Simulation summary

| crystal | symmetry | method | computed direct band gap [eV] | experiment |
|---|---|---|---|---|
| ordered In₀.₅Ga₀.₅Sb | Pmn2₁, No. 31 | HSEsol | 0.322 | In0.5Ga0.5Sb (alloy, F-43m): band gap = 0.43 eV |